DFT results

crystal	symmetry	system	method	remark	net spin moment [μB/atom]
(11-20) O3-type sodium thiochromite surface	-	film thickness 3.5 Å	DFT-PBE	-	0.75
CaMn2Pb2	I4/mmm	-	DFT-PBE	not the ground state	1.48
Fe2P2S3Se3	Cm	sheet, 1 layer	DFT (LDA)	-	0.78
RhCu	P-6m2	(11-20) surface, 4.0 Å film	DFT-PBE	doubtful	0.00
PtNi2	-	(001)-oriented film, film thickness ~12 Å, {110}-oriented with respect to the parent cubic axes, Pd in place of the outermost Ni	DFT-PBE	-	0.45
(110) bcc elemental iron surface	No. 229	film thickness 13.8 Å	DFT-PBEsol	-	2.23
TiInO3	R3c	-	LAK	-	0.17
(11-20) Cs2TiPCl surface	No. 187	film thickness 8.5 Å	DFT-PBEsol	-	0.20
Mo12CoPtAl2	Fm-3	-	DFT-PBE	-	0.04
(10-10) CrMnSe2 surface	No. 164	film thickness 13.2 Å	DFT-PBE	not the ground state	1.94
ordered Mg0.25Zn0.75O	-	(010)-oriented film, ~8 Å slab cut parallel to {110} of the tetragonal parent structure, with Cu occupying the outermost Zn sites	DFT-PBE	doubtful	0.05
FeCoPt2	No. 47	-	BLYP	-	1.37